DFT results

Crystal & Symmetry & Case & Method & Remark & Result \\
\hline
Cd5Mn3Se4Te4 & R3m & - & DFT-PBEsol & not the ground state & density 5.450 g/cm³; mean distance to the nearest neighbour 2.643 Å; lattice constant a 4.382 Å; lattice constant c 85.36 Å; mean distance from the Mn site to its 4 nearest neighbours 2.629 Å \\
AlZr4InC2 & P-6m2 & - & PET-MAD-S 1.6 (machine-learned potential) & - & formation energy -0.81 eV/atom \\
Zr$_{3}$Si$_{3}$N$_{8}$ & R-3m & - & DFT-HSE06 & - & density 5.163 g/cm³; mean distance to the nearest neighbour 1.967 Å; lattice constant a 5.884 Å; lattice constant c 15.12 Å; mean distance from Si to its 4 nearest neighbours 1.936 Å; mean distance from Zr to its 4 nearest neighbours 2.087 Å \\
IrBaSiO$_{6}$ & P312 & [11-20] axis strained uniaxially by -2% & r2SCAN+rVV10 & - & net magnetic moment 0.32 μB/atom \\